Calculated properties

formula; symmetry; case; functional; remark; result
Mg2HgZnTe4; Pmm2; -; GGA-PBEsol; doubtful; low-frequency dielectric constant 12
tetragonal Cu1 Mo1 Ni2; P4/mmm; on the lattice of MoPt2Cu; HSE; -; computed energy band gap 0.0 eV
MoNi2; Fd-3m; on the lattice of NbNi2; r²SCAN; without LO-TO splitting; highest-frequency Γ mode without LO–TO splitting 382 cm^-1
Ca3ZnAl3In2; P-62m; -; GGA-PBEsol; without LO-TO splitting; highest-frequency Γ mode without LO–TO splitting 251 cm^-1